OsRe4TiN2 (P-6m2) by DFT-PBEsol => volumetric mass density 17.58 g/cm3, D(EF) 0.44 per eV per atom
MoTeO6 (R-3) by r2SCAN+rVV10 => volumetric mass density 5.64 g/cm3, E_hull (compound itself excluded from the hull) 53 meV/atom, cohesive energy 4.70 eV atom⁻¹
InAs4O6I (P6/mmm) by r2SCAN+rVV10 => volumetric mass density 4.78 g/cm3, E_hull (compound itself excluded from the hull) 96 meV/atom, cohesive energy 3.94 eV atom⁻¹
CsBi2F7 (Cmmm) by DFT-r2SCAN => volumetric mass density 5.78 g/cm3, E_hull (compound itself excluded from the hull) 21 meV/atom, cohesive energy 3.84 eV atom⁻¹
Pd2YSr (Pmmn) by DFT (LDA) => volumetric mass density 7.02 g/cm3, D(EF) 0.57 per eV per atom
Au3Ag4Pd2 (C2/m) by r2SCAN+rVV10 => volumetric mass density 13.86 g/cm3, E_hull (compound itself excluded from the hull) 12 meV/atom, cohesive energy 3.77 eV atom⁻¹, D(EF) 0.29 per eV per atom
ReRh2Ir2 (P3m1) by DFT-r2SCAN => volumetric mass density 18.28 g/cm3, E_hull (compound itself excluded from the hull) 68 meV/atom, cohesive energy 6.63 eV atom⁻¹, D(EF) 0.96 per eV per atom
Ac3Y (Pm-3m) by DFT-PBE => volumetric mass density 7.67 g/cm3, cohesive energy 3.78 eV atom⁻¹, D(EF) 1.39 per eV per atom
AcAgO2 (R-3m) by DFT-r2SCAN => volumetric mass density 7.18 g/cm3, cohesive energy 5.34 eV atom⁻¹
NbSBr (I-4m2) by DFT-r2SCAN => volumetric mass density 4.94 g/cm3, cohesive energy 4.79 eV atom⁻¹
RhTi2 (I4/mmm) by DFT-PBE => volumetric mass density 7.12 g/cm3, E_hull (compound itself excluded from the hull) -99 meV/atom, cohesive energy 6.05 eV atom⁻¹, D(EF) 0.45 per eV per atom; vs experimental value: RhTi2 (phase not stated): density 6.76 g/cm³
V5Sb4 (I4/m) by DFT-r2SCAN => volumetric mass density 6.68 g/cm3, E_hull (compound itself excluded from the hull) 65 meV/atom, cohesive energy 3.94 eV atom⁻¹, D(EF) 0.31 per eV per atom
KSbB2O6 (R-3) by DFT-r2SCAN => volumetric mass density 3.68 g/cm3, E_hull (compound itself excluded from the hull) -19 meV/atom, cohesive energy 5.47 eV atom⁻¹
Rh3YB2 (P6/mmm) by DFT-r2SCAN => volumetric mass density 8.86 g/cm3, E_hull (compound itself excluded from the hull) 3 meV/atom, cohesive energy 6.22 eV atom⁻¹, D(EF) 0.37 per eV per atom
SrK2O2 (P-3m1) by r2SCAN+rVV10 => volumetric mass density 3.38 g/cm3, cohesive energy 3.74 eV atom⁻¹
Pd4NaCsGe4 (Pmc2_1) by DFT-r2SCAN => volumetric mass density 6.38 g/cm3, cohesive energy 3.82 eV atom⁻¹, D(EF) 0.116 per eV per atom
LaTeCl (Pmmn) by r2SCAN+rVV10 => volumetric mass density 4.49 g/cm3, E_hull (compound itself excluded from the hull) 174 meV/atom, cohesive energy 4.87 eV atom⁻¹
BaMgAg2 (Cmcm) by DFT-r2SCAN => volumetric mass density 5.63 g/cm3, cohesive energy 2.61 eV atom⁻¹, D(EF) 0.418 per eV per atom
ZnAgBr3 (C222) by r2SCAN+rVV10 => volumetric mass density 4.78 g/cm3, cohesive energy 2.61 eV atom⁻¹
Cu2ErP2 (P-3m1) by DFT-r2SCAN => volumetric mass density 7.18 g/cm3, E_hull (compound itself excluded from the hull) -17 meV/atom, D(EF) 0.44 per eV per atom
Pt2Cs (Fd-3m) by DFT-PBE => volumetric mass density 12.91 g/cm3, E_hull (compound itself excluded from the hull) 141 meV/atom, cohesive energy 3.81 eV atom⁻¹, D(EF) 0.46 per eV per atom
Sn3Hf5H8 (P4/mmm) by DFT-r2SCAN => volumetric mass density 10.06 g/cm3, E_hull (compound itself excluded from the hull) 35 meV/atom, cohesive energy 4.18 eV atom⁻¹, D(EF) 0.20 per eV per atom
In3RhBa (Pm-3m) by DFT-r2SCAN => volumetric mass density 7.01 g/cm3, E_hull (compound itself excluded from the hull) 76 meV/atom, cohesive energy 3.46 eV atom⁻¹, D(EF) 0.39 per eV per atom
ZrSe2 (P6_3/mmc) by optB86b-vdW => volumetric mass density 5.00 g/cm3; vs experimental value: ZrSe2 (hexagonal, P-3m1): density 5.48 g/cm³